First-principles data

RuCs₂Cl₆ (Fm3̄m) was studied in PBE, where its maximum site-projected spin moment equals 1.230 Bohr magnetons.
Au₄MnV₃O₁₂ (Cm) was studied in r2SCAN, where its maximum site-projected spin moment equals 4.040 Bohr magnetons.